DFT results

orthorhombic ordered SnTe1.5S0.5 (space group Fmm2, #42) / rVV10 / density of states within about 0.4 eV of the Fermi level: 0.336 states/eV per atom / shear modulus (Hill average): 7.26 GPa / Young's modulus (Hill average): 20.05 GPa / highest zone-centre vibration of the computed cell: 268.6 cm⁻¹ / energy of mixing from SnS2 and SnTe2 in the P42/nmc structure: 18.38 meV/atom / Poisson's ratio (Hill average): 0.381
monoclinic distrontium diphosphate (space group C2/m, #12), (1 1 0) face, d_slab = 17.0 Å / vdW-DF-C09 / calculated smallest direct gap: 4.492 eV